First-principles data

With LDA, we obtain for hexagonal nickel selenide (P6₃/mmc) a unit cell dimension a of 3.621 Å and a c of 5.043 Å. As measured, it has a = 3.661, c = 5.356 Å (NiAs type, 293 K, X-ray powder diffraction).
With GGA-PBEsol, we obtain for a (112̄0)-oriented rhombohedral CNNbTi surface (R3m) (9.2 Å film) a mean density of states in a window of roughly ±0.2 eV centred on E_F of 0.363 states/eV per atom.
Calculations on a (010)-oriented orthorhombic GeNiPdSi surface (Pmc2₁) (17.8 Å film) with GGA-PBE yield a theoretical band gap of 0.0 eV.
With GGA-PBE, we obtain for orthorhombic Al₂AsSb (Pmc2₁) a ρ of 3.893 g/cm3, an avg. NN distance r_NN of 2.540 Å, a unit cell dimension a of 4.219 Å, a cell parameter along the b axis of 7.307 Å, a c of 6.937 Å and an average distance d_avg from Sb to the 4 nearest atoms of 2.675 Å.
Calculations on the point defect Mg_Zn (site 2 of 3) in 6H-zinc sulfide (1 in 18) with HSE06+D3(BJ) yield a theoretical maximum bandgap in the neighbourhood of the Fermi energy of 3.462 eV and a theoretical energy of the lowest unoccupied state relative to the highest occupied state of 3.462 eV. Measurements on undoped ZnS (6H, P63mc) find a band gap of 3.84 eV.
Calculations on the point defect Ga_Si (site 2 of 7) in monoclinic Ge₃Si₇ (Cm) (1 in 21) with LDA yield a substitutional energy of 0.3 eV.
With r²SCAN, we obtain for a (001)-oriented orthorhombic CN₄Ti₄V surface (Immm) (22.3 Å film) a mean density of states in a window of roughly ±0.2 eV centred on E_F of 0.422 states/eV per atom.
With GGA-PBE, we obtain for the point defect In_Ti in tetragonal titanium dioxide (TiO₂) (I4₁/amd) (under +2.4% of biaxial strain in the (001) plane, 1 in 8) (remark: doubtful: it includes the strain energy of another functional's geometry) a substitutional energy of 7.3 eV.
Calculations on Ga substituting for Ge in Si7Ge (P-43m) (1 in 4) with TPSS (remark: doubtful: it includes the strain energy of another functional's geometry) yield a substitutional energy of 0.5 eV.
Calculations on the point defect V_Al⁰ (site 3 of 5) in rhombohedral Al₅As₃P₂ (R3m) (70-atom cell) with GGA-PBE (remark: doubtful: the moment doesn't fit the electron count, so bands are partly filled on this k-mesh) yield a M_tot per cell of 2.852 μ_B and a maximum local spin moment of 0.263 μ_B.
Calculations on hexagonal C₂NbSi (P6₃mc) with LDA yield a heat of formation of 0.2 eV per atom.
With GGA-PBEsol, we obtain for a (101̄0)-oriented trigonal CN₂Ti₃ surface (P3̄m1) (10.4 Å film) an electron work function of 3.9 eV.
Calculations on a (010)-oriented orthorhombic zinc germanium nitride surface (Pna2₁) (6.5 Å film) with GGA-PBEsol (remark: doubtful: it includes the strain energy of another functional's geometry) yield a specific surface energy of 1.7 J/m^2.
With GGA-PBEsol, we obtain for Sc2In2AlN5 (R3m) a unit cell dimension a of 3.163 Å and a c of 38.67 Å.
With GGA-PBE, we obtain for monoclinic As₄LaSr₂Ta (C2/m) a min. internuclear distance of 2.681 Å.
With LDA, we obtain for the point defect Oᵢ⁰ in 2H-silicon (36-atom cell, from the pure elements) (remark: doubtful: it includes the strain energy of another functional's geometry) a ΔE_f of -3.1 eV.
Calculations on a (010)-oriented orthorhombic GeNiTi surface (Pnma) (7.5 Å film) with GGA-PBEsol (remark: doubtful: it includes the strain energy of another functional's geometry) yield a specific surface energy of 2.6 J/m^2.
Calculations on HgZnSe2 (P3m1) with PW91 (remark: doubtful: it includes the strain energy of another functional's geometry) yield a heat of formation of -0.4 eV per atom.
Calculations on a neutral Si vacancy in LuSi2 (P6/mmm) (36-atom cell, Si-rich) with MACE-MPA-0 (machine-learned potential) yield a ΔE_f of -1.3 eV.
Calculations on a (101̄0)-oriented NiAs-type nickel bismuthide surface (P6₃/mmc) (10.7 Å film) with GGA-PBEsol yield a specific surface energy of 0.9 J/m^2.
With GGA-PBE, we obtain for a (100)-oriented orthorhombic C₂MoW surface (Imm2) (7.3 Å film) an avg. NN distance r_NN of 2.120 Å, a distance between the top and bottom atomic planes of the slab of 5.655 Å and a min. internuclear distance of 2.037 Å.
Calculations on the (0001) surface of Mo3TlTe3 (P63/m) (11.5 Å film) with GGA-PBE yield an electron work function of 4.5 eV.
With LDA, we obtain for a (100)-oriented orthorhombic Ge₂IrNi surface (Pmn2₁) (3.6 Å film) (remark: doubtful: it includes the strain energy of another functional's geometry) a specific surface energy of 1.5 J/m^2.
Calculations on the (110) face of cubic sodium telluride (Na₂Te) (Fm3̄m) (15.5 Å film) with GGA-PBE yield an avg. NN distance r_NN of 3.123 Å, a distance between the top and bottom atomic planes of the slab of 12.90 Å and a min. internuclear distance of 3.076 Å.
Calculations on Ba2Mg3Hf2Co2 (P2/m) with GGA-PBE yield a heat of formation of 0.1 eV per atom.
Calculations on a slab cut parallel to the (112̄0) plane of CdHgSe₂ (about 9 Å thick, with Te for the outermost Se) with HSE03 yield a conduction band minimum below the vacuum level of 4.1 eV.
With GGA-PBEsol, we obtain for the (110) surface of V (Im-3m) (16.7 Å film) a mean density of states in a window of roughly ±0.2 eV centred on E_F of 1.646 states/eV per atom.
Calculations on an isolated sheet of rhombohedral BiI₆Sb (R3) (2 layers) with PET-OMat-S+D3(BJ) (machine-learned potential) yield an energy of cleavage of 0.2 J/m^2.
Calculations on the point defect Sc_Al⁰ in rhombohedral Al₂CdMgSc₄ (R3̄m) (32-atom cell) with LDA yield a mean density of states in a window of roughly ±0.4 eV centred on E_F of 0.922 states/eV per atom.
With GGA-PBEsol, we obtain for an isolated sheet of platinum diselenide (PtSe₂) a conduction band minimum below the vacuum level of 4.3 eV.
Calculations on an isolated sheet of antimony selenide (Sb₂Se₃) with GGA-PBE yield a conduction band minimum below the vacuum level of 4.9 eV.
Calculations on the (100) surface of Pd2GaSb (Pmn21) (3.7 Å film) with GGA-PBEsol yield an electron work function of 4.5 eV.